Simulation summary

Within DFT-r2SCAN, FeRu4Ga3 [I4/mmm] is found to have a V/N of 13.3 A^3/atom.
Within DFT-r2SCAN, ZrFeGe2 [P4/nmm] is found to have a V/N of 16.7 A^3/atom.